Computed values

We ran LAK ΔSCF on r2SCAN geometries on an O atom (neighbours Ga at 1.88 Å (which has 4 O), Ga at 1.95 Å (5 O), Ga at 1.95 Å (4 O); 3.85 Å from the defect) at an O vacancy (charge 0; the missing O was bonded to 2 Ga and 1 Zn; nearest metals Ga at 1.5 Å, Ga at 1.6 Å, Zn at 2.7 Å, Ga at 3.0 Å and Ga at 3.5 Å) in amorphous phase of In-Ga-Zn-O with 1:4:1 cation stoichiometry (remark: not checked against measurements; a learned potential made the glass) and found that its O 1s XPS binding energy shift vs. the mean over O atoms in the defect-free film is 0.88 eV.
When an O atom (of a hydroxyl; neighbours Zn at 2.04 Å (which has 5 O), Zn at 2.06 Å (4 O), In at 2.21 Å (5 O); H at 0.984 Å; 0.98 Å from the defect) at two interstitial H from a split H2 (charge 0; as one H on metal and a hydroxyl; the metals nearest to either H are Zn at 1.7 Å, In at 2.1 Å, Zn at 2.5 Å, Zn at 2.5 Å and In at 2.7 Å) in a-InGaZnO4 cooled at a rate of 270 × 10¹² K/s is calculated with r2SCAN ΔSCF (remark: a learned potential made the glass), the O 1s XPS binding energy shift vs. the mean over O atoms in the defect-free film is 1.53 eV.
We ran HSE06 ΔSCF on an O atom (bonded to 3 Al at 1.76 to 2.08 Å; 4.8 Å from the defect's centre; 3.5 Å into the amorphous Al2O3 from the other interface) at an O vacancy (charge 0; 5.4 Å into the amorphous Al2O3 from the interface) in a stack of β-Ga2O3(-201) capped with amorphous Al2O3 (remark: atoms' shifts narrowly missed their lab check; one small model of the interface; the glass has partly ordered; includes this model's interface dipole) and found that its O 1s binding-energy shift (ΔE_B) with respect to the average line in the β-Ga2O3 without the defect is -0.19 eV.
When the complex formed by an O vacancy defect and Mg at the Sc position in cubic Sc2O3 (charge -1, on the Sc site with 6 O at 2.12 Å, atom: O with 3 Sc at 2.05 to 2.13 Å and 1 Mg at 2.13 Å, 2.1 Å from the defect) is calculated with HSE06 ΔSCF on r2SCAN geometries (remark: such values missed their lab check), the O 1s core-level shift relative to the perfect crystal is -0.59 eV.
When Co at the Ge position in tetragonal GeO2 (charge -1, atom: O with 2 Ge at 1.85 to 1.86 Å and 1 Co at 1.89 Å, 1.9 Å from the defect) is calculated with PBEsol ΔSCF on r2SCAN geometries (remark: such values missed their lab check), the O 1s core-level shift relative to the perfect crystal is -0.76 eV.
When an O atom (neighbours Zn at 1.95 Å (which has 4 O), In at 2.11 Å (6 O), In at 2.14 Å (6 O); 3.74 Å from the defect) at an O vacancy with one H 2.7 Å away (charge -1; as H on metal; the missing O was bonded to 4 Zn; the metals nearest to the vacant site are Zn at 1.6 Å, Zn at 1.7 Å, Zn at 1.7 Å, Zn at 2.8 Å and Zn at 3.1 Å) in amorphous In-Zn oxide (In:Zn = 1:5) is calculated with HSE06 ΔSCF on r2SCAN geometries (remark: not checked against measurements; a learned potential made the glass; metals trap two of the electrons, and in HSE06 such forms are almost never as stable as charge +1; without the cell's charged background, about 0.2 eV higher per unit of positive charge), the O 1s XPS binding energy shift vs. the mean over O atoms in the defect-free film is -0.55 eV.
We ran LAK ΔSCF on r2SCAN geometries on an O atom (bonded to 4 Hf at 2.08 to 2.30 Å; 3.8 Å from the defect's centre; 4.1 Å into the monoclinic HfO2(010) from the electrode's outer plane) at interstitial N (1.2 Å outside the electrode's outer plane) in a stack of monoclinic HfO2(010) between Pt(111) electrodes (remark: atoms' shifts narrowly missed their lab check; one small model of the interface; the shift's zero is unsure by a few tenths of an eV) and found that its O 1s core-level shift relative to the mean binding energy 3 to 5.5 Å from the metal in defect-free monoclinic HfO2(010) is 0.17 eV.
When an O atom (neighbours Zn at 1.97 Å (which has 4 O), In at 2.12 Å (6 O), In at 2.21 Å (6 O), In at 2.29 Å (3 O); 3.16 Å from the defect) at an O vacancy (charge 0; the missing O was bonded to 3 In; nearest metals In at 1.6 Å, In at 1.9 Å, In at 2.1 Å, In at 3.6 Å and In at 3.6 Å) in a-In-Zn-O (cation ratio In:Zn = 5:1) is calculated with HSE06 ΔSCF on r2SCAN geometries (remark: not checked against measurements; a learned potential made the glass), the O 1s XPS binding energy shift vs. the mean over O atoms in the defect-free film is 0.58 eV.
We ran r2SCAN ΔSCF on r2SCAN+rVV10 geometries on an O atom (in OH; bonded to H, and to Ge of the surface) of the adsorbed product of the step H2O → OH* + H* (H2O dissociates at a bond to H) on bare Ge(100), with buckled dimers (p(2×2)) (coverage 0.78 per nm²) (remark: not checked against measurements; the product may have lower forms) and found that its O 1s chemical shift referenced to the oxygen atom bonded to 2 H in the free H2O molecule is -3.83 eV, its initial-state component of the O 1s binding energy shift with respect to O coordinated by 2 H atoms in gaseous H2O is 0.14 eV and its final-state contribution to the O 1s core-level shift relative to O bonded to 2 H in gas-phase H2O is -3.97 eV.
When an O atom (bonded to 2 Si at 1.62 to 1.68 Å with an angle of 116°; 3.0 Å from the defect's centre; 0.4 Å into the amorphous SiO2 from the interface) at a Ge dangling bond (backed by two Si and one Ge) (charge 0; spin moment 1 μB; 1.4 Å into the Si0.75Ge0.25 from the interface) in a stack of SiO2 film on a relaxed Si0.75Ge0.25(001) substrate is calculated with PBEsol ΔSCF on HSE06 geometries (remark: atoms' shifts narrowly missed their lab check; one small model of the interface; the alloy is an ordered stand-in; the mean of any spin-split line), the O 1s CLS vs. the same atom with the defect absent is -0.03 eV.
We ran r2SCAN ΔSCF on an O atom (neighbours Ga at 1.88 Å (which has 5 O), Zn at 1.94 Å (5 O), Zn at 2.03 Å (4 O), In at 2.31 Å (6 O); 2.54 Å from the defect) at interstitial H (charge -1; as H on metal; nearest metals Zn at 1.7 Å, Zn at 1.9 Å, In at 2.3 Å, Ga at 2.4 Å and Zn at 3.1 Å) in amorphous phase of In-Ga-Zn-O with 5:1:3 cation stoichiometry (remark: not checked against measurements; a learned potential made the glass; usually not the lowest form at this charge; without the cell's charged background, about 0.2 eV higher per unit of positive charge) and found that its O 1s XPS binding energy shift vs. the mean over O atoms in the defect-free film is -0.28 eV.
When an O atom (bonded to 2 Si at 1.64 to 1.66 Å with an angle of 135°; 2.6 Å from the defect's centre; 1.7 Å into the amorphous SiO2 from the interface at the C face (000-1) of 4H-SiC) at an O vacancy (charge 0; 1.7 Å into the amorphous SiO2 from the interface at the C face (000-1) of 4H-SiC) in a stack of 4H-SiC with SiO2 films on its polar faces (model 3) is calculated with PBEsol ΔSCF on HSE06 geometries (remark: atoms' shifts narrowly missed their lab check; one small model of the interface), the O 1s CLS vs. the same atom with the defect absent is -0.32 eV, the contribution of initial-state effects to the oxygen 1s XPS shift compared with the same atom without the defect is -0.12 eV and the final-state component of the O 1s CLS vs. the same atom in the defect-free cell is -0.20 eV.
When the complex formed by interstitial Cu and Mg at the Hf position in monoclinic HfO2 [P21/c] (charge -3, atom: O with 1 Cu at 2.01 Å, 2 Hf at 2.07 to 2.09 Å, 1 Mg at 2.09 Å and 1 O at 2.54 Å, 2.0 Å from the defect) is calculated with HSE06 ΔSCF on r2SCAN geometries (remark: such values missed their lab check), the O 1s binding energy shift with respect to the corresponding site in the pristine bulk is -1.32 eV and the O 1s XPS chemical shift vs. the mean of all oxygen sites in the defect-free crystal is -1.58 eV.
When the complex formed by Sr at the La position and F at the O position in rhombohedral LaAlO3 [R-3c] (charge 0, atom: O with 2 Al at 1.89 Å, 3 La at 2.57 to 2.76 Å and 1 Sr at 2.61 Å, 2.6 Å from the defect) is calculated with HSE06 ΔSCF on r2SCAN geometries (remark: such values missed their lab check), the O 1s core-level shift relative to the perfect crystal is -0.10 eV.
We ran r2SCAN ΔSCF on an O atom (neighbours In at 2.04 Å (which has 4 O), In at 2.07 Å (5 O), In at 2.15 Å (5 O); 2.82 Å from the defect) at interstitial H (charge -1; as H on metal; nearest metals Zn at 1.7 Å, In at 1.8 Å, Ga at 2.8 Å, In at 3.3 Å and In at 3.4 Å) in amorphous phase of In-Ga-Zn-O with 4:1:1 cation stoichiometry (remark: not checked against measurements; a learned potential made the glass; usually not the lowest form at this charge; without the cell's charged background, about 0.2 eV higher per unit of positive charge) and found that its O 1s XPS binding energy shift vs. the mean over O atoms in the defect-free film is -0.10 eV.
When an O atom (bonded to 1 Si at 1.61 Å and 1 Zr at 2.04 Å with an angle of 104°; 4.4 Å from the defect's centre; 0.3 Å into the amorphous SiO2 from the interface) at an O vacancy with 2 Al in place of Zr and Hf beside it (charge -2; 0.8 Å into the orthorhombic Hf0.5Zr0.5O2 from the interface) in a stack of layer of (100)-oriented o-Hf0.5Zr0.5O2 with an amorphous SiO2 underlayer is calculated with HSE06 ΔSCF (remark: atoms' shifts narrowly missed their lab check; one small model of the interface; the alloy is an ordered stand-in; includes a wider rearrangement of the stack; atoms move off their sites), the O 1s CLS vs. the same atom with the defect absent is -1.42 eV.